Formula  Symmetry  Case  Functional  Remark  Result
K2NbSbO6  I4/mmm, tetragonal  -  r2SCAN  without LO-TO splitting  highest-frequency Γ mode without LO–TO splitting 862 cm^-1
K2NiF4-type Sr2SnO4  I4/mmm, tetragonal  -  r2SCAN  -  effective electron mass mn* in the direction of lowest mass 0.35 m_e; effective electron mass mn* in the direction of largest mass 0.42 m_e; electron effective mass for density of states calculations 0.37 m_e; energy separation to the next conduction band at the CBM 1.98 eV; minimum energy separation to the next conduction band for states near the CBM 1.86 eV; splitting between the spin-up and spin-down conduction band minima 0.00 eV
ZrMnGe  Pnma, orthorhombic  -  r2SCAN, from the Fermi surface  -  average plasma frequency ωp 1.43 eV
YCu  Pm-3m, cubic  wavelength: 555, thickness: 10  PBEsol, for the best-conducting or the mean polarisation  above a zero of ε1 at 2.55 eV that is too damped to count  ħω_p of the lowest plasmon (most conductive polarisation or polarisation average) 10.06 eV
MgPt5Se  P4/mmm, tetragonal  -  r2SCAN  -  net spin moment 0.00 μ_B/atom
hexagonal YSi2  -  spin polarization neglected  r2SCAN  -  enthalpy of formation -0.55 eV per atom
CoF3  C2/c  -  r2SCAN+U  -  net spin moment 0.00 μ_B/atom
Ba7HfSn6O21  P4/mmm, tetragonal  -  HSE06  -  enthalpy of formation -2.43 eV per atom
K2TaNbO6  R3m  -  HSE06  -  volume 12.8 Å^3/atom
SrPdGe3  I4mm, tetragonal  -  r2SCAN  -  volumetric mass density 6.59 g/cc; energy above the convex hull of competing phases -21 meV atom⁻¹; electronic DOS g(EF) 0.35 per eV per atom
Zr5NiAl2  I4/mcm, tetragonal  -  r2SCAN+rVV10  -  maximum plasma frequency 3.31 eV; maximum-to-median ratio of the three principal plasma frequencies 1.5
Li2MnF6  P321, trigonal  -  r2SCAN+U  the magnetic order is undecided  net spin moment 0.33 μ_B/atom
Lu3InGe4O14  R-3m, rhombohedral  -  r2SCAN  -  mh* along the heaviest direction 2.49 m_e; splitting between the top two valence bands at the VBM 0.19 eV; minimum energy separation to the next conduction band for states near the CBM 1.55 eV; smallest energy separation to the next band among states near the valence band maximum 0.03 eV; splitting between the spin-up and spin-down conduction band minima 0.00 eV; magnitude of the exchange splitting of the valence band edge 0.00 eV
AsO2  Pnma  -  HSE06  -  computed direct gap Eg^dir 5.88 eV; volumetric mass density 4.04 g/cc; energy above the convex hull of competing phases 1 meV atom⁻¹
beta-TiCl3  -  -  r2SCAN  -  photon-energy span of the optically clear window above the lowest-lying plasmon mode 1.80 eV; width of the photon-energy interval showing hyperbolic behaviour 1.43 eV; C* (CIE L*C*h) 6; lightness L* 38; a* (CIE 1976 L*a*b*) 0.00; CIELAB b* -6
MgInSiSe3  P-31m, trigonal  -  r2SCAN+rVV10  -  net spin moment 0.00 μ_B/atom
SrP  P-62m, hexagonal  -  HSE06  -  computed direct gap Eg^dir 1.86 eV
Y2Se3  Pnma, orthorhombic  -  r2SCAN+rVV10 with independent particles and HSE06's gap, where absorption reaches 1 per μm  0.68 eV above the gap  photon energy at α = 1 × 10⁴ cm⁻¹ 1.74 eV
Cs2Te2O5  Amm2, orthorhombic  -  r2SCAN  -  volumetric mass density 4.96 g/cc; energy above the convex hull of competing phases 27 meV atom⁻¹; E_coh per atom 3.67 eV per atom
Sr2(BN2)(N3)  R-3m  -  r2SCAN  -  net spin moment 0.00 μ_B/atom
LaRh6Si4  P-6m2, hexagonal  -  PBEsol, harmonic  -  softest optical mode frequency at q = 0 in GGA-PBEsol (negative if unstable) 110 cm^-1; highest zone-centre vibrational frequency in PBEsol neglecting LO–TO splitting 394 cm^-1; lowest phonon frequency at cell-doubling q-points (PBEsol, negative if imaginary) 75 cm^-1; PBEsol frequency of the most unstable phonon mode (negative, or 0 if no mode is unstable) 0 cm^-1; maximum lattice vibrational frequency at the PBEsol level 394 cm^-1; ⟨ωph⟩ from PBEsol 222 cm^-1
La2CoMnO6  R-3  -  r2SCAN+U  -  volumetric mass density 6.86 g/cc
SrCa2Mg6N6  P-31m, trigonal  -  r2SCAN with independent particles and HSE06's gap, where absorption reaches 1 per μm  -  photon energy at α = 1 × 10⁴ cm⁻¹ 3.15 eV
Sr2IrB  Cmce, orthorhombic  -  r2SCAN  -  volumetric mass density 5.65 g/cc; E_coh per atom 4.62 eV per atom; electronic DOS g(EF) 0.66 per eV per atom
Ba5CdC12O12N12  R-3, rhombohedral  -  HSE06  -  computed direct gap Eg^dir 5.73 eV
Cs2HgO2  I4/mmm  -  r2SCAN  -  effective electron mass mn* in the direction of lowest mass 0.55 m_e; effective electron mass mn* in the direction of largest mass 1.65 m_e; electron effective mass for density of states calculations 2.98 m_e; energy separation to the next conduction band at the CBM 1.70 eV; minimum energy separation to the next conduction band for states near the CBM 1.35 eV; effective hole mass mh* along the direction of smallest mass 1.90 m_e
NbFe2Ir5  I4/mmm, tetragonal  -  r2SCAN  -  enthalpy of formation -0.38 eV per atom
Dion–Jacobson CsBa2Ta3O10  -  -  r2SCAN  -  electron effective mass for density of states calculations 0.86 m_e; effective electron mass mn* in the direction of lowest mass 0.30 m_e; energy separation to the next conduction band at the CBM 0.72 eV; m*_DOS,h 3.62 m_e; effective hole mass mh* along the direction of smallest mass 1.31 m_e; splitting between the top two valence bands at the VBM 0.00 eV
CsGaSBr2  Pna2_1, orthorhombic  -  PBEsol  -  computed bandgap energy 3.12 eV
KLiGaH5  R3, rhombohedral  -  PBE  -  enthalpy of formation -0.13 eV per atom
ReFeP  Pnma, orthorhombic  -  r2SCAN+rVV10  -  net spin moment 0.00 μ_B/atom
ScRhP  P6_3/mmc, hexagonal  -  r2SCAN  -  net spin moment 0.00 μ_B/atom